{"formula": "ZrNb4", "sg": "C2/m", "xc": "r²SCAN", "number of electrons in occupied 4d states per Zr atom": 3.1, "band center ε_4d − E_F of occupied Zr states [eV]": -1.57, "number of electrons in occupied 4d states per Nb atom": 4.3, "band center ε_4d − E_F of occupied Nb states [eV]": -1.59}
{"formula": "Al1 B2 Ti2", "sg": "#127", "xc": "r²SCAN", "Im ε_inter at ħω = 0.5 eV": 29, "Im ε_inter at ħω = 0.75 eV": 26, "Im ε_inter at ħω = 1 eV": 25, "Im ε_inter at ħω = 1.25 eV": 23, "Im ε_inter at ħω = 1.5 eV": 21, "Im ε_inter at ħω = 2 eV": 22}
{"formula": "Pd1 Tl2", "sg": "#140", "xc": "r²SCAN", "optical reflectivity R at 450 nm [%]": 59, "optical reflectivity R at 550 nm [%]": 68, "optical reflectivity R at 633 nm [%]": 74, "optical reflectivity R at 650 nm [%]": 75}
{"formula": "F5 Mn6 O7", "sg": "#1", "xc": "r2SCAN+U", "effective mass of electrons at an angle of 16° to [11̄0] [m_e]": 0.51, "effective mass of electrons at an angle of 16° to [110] [m_e]": 2.7}
{"formula": "Au2 La5 Pt1", "sg": "#55", "xc": "r²SCAN", "number of electrons in occupied 5d states per La atom": 2.2, "band center ε_5d − E_F of occupied La states [eV]": -1.78, "number of electrons in occupied 4f states per La atom": 0.2, "band center ε_4f − E_F of occupied La states [eV]": -1.91, "number of electrons in occupied 5d states per Pt atom": 8.7, "band center ε_5d − E_F of occupied Pt states [eV]": -4.05}
{"formula": "Co2 Ga9 La3", "sg": "#71", "xc": "r²SCAN", "V_zz at the Co nucleus [×10²¹ V/m²]": 1.53, "electric field gradient asymmetry η at the cobalt nucleus": 0.40, "modulus of the cobalt nuclear quadrupole coupling e²Qq/h [MHz]": 15.5, "frequency of the uppermost Co NQR line [MHz]": 3.27}
{"formula": "Ca1 Ga1 Zn2", "sg": "#38", "xc": "r²SCAN", "color coordinate L*": 82, "a* value": 2, "b* value": -1, "CIELAB chroma C*": 2}
{"formula": "Ca3RhIn", "sg": "Fmmm", "xc": "r²SCAN", "abs. cross section per particle volume (small sphere in water, 400–700 nm) [μm²/μm³]": 32, "abs. cross section per particle volume (small sphere in water, 700–1350 nm) [μm²/μm³]": 6.2}
{"formula": "Al1 Ir2 Zr2", "sg": "#71", "xc": "r²SCAN", "Im ε_inter at ħω = 3 eV": 15, "Im ε_inter at ħω = 5 eV": 12}
{"formula": "Hf2 Sc1 Zn1", "sg": "#139", "xc": "r²SCAN", "modulus of the zinc nuclear quadrupole coupling e²Qq/h [MHz]": 5.54, "frequency of the uppermost Zn NQR line [MHz]": 1.66}
{"formula": "Br6 Cd1 Cs3", "sg": "#36", "xc": "r2SCAN+rVV10", "average Cs Bader charge [e]": 0.86, "average Cd Bader charge [e]": 1.01, "average Br Bader charge [e]": -0.60}
{"formula": "Mo2 Pd3 Pt4", "sg": "#12", "xc": "r²SCAN", "C44 [GPa]": 144, "C55 [GPa]": 94.9, "C66 [GPa]": 151, "C15 [GPa]": 32.0, "C25 [GPa]": -1.6, "C35 [GPa]": -35.9}